First-principles data

single-layer NbOCl$_2$ with the NbOI$_2$-type structure, at +4% strain along the metal-oxygen chain axis with the other axis held, relaxed from a polar start by r2SCAN+rVV10 (remark: not checked against measurements) → lattice constant along the metal-oxygen chain axis 4.020 Å, lattice constant along the halogen-bridged axis 6.680 Å, thickness between the outermost atomic planes 3.88 Å, metal dimerization (long minus short metal-metal distance across the halogen bridges) 0.818 Å, in-plane dipole moment per unit area (2D polarization) 239 pC/m, cation effective charge over the full polar displacement 8.5 e
single-layer NbOBr$_2$ with the NbOI$_2$-type structure, at -2% strain along the halogen-bridged axis with the other axis held, relaxed from a polar start by PBEsol (remark: not checked against measurements) → lattice constant along the metal-oxygen chain axis 3.864 Å, lattice constant along the halogen-bridged axis 6.826 Å, thickness between the outermost atomic planes 4.19 Å, metal dimerization (long minus short metal-metal distance across the halogen bridges) 0.905 Å, in-plane dipole moment per unit area (2D polarization) 126 pC/m, cation effective charge over the full polar displacement 10.2 e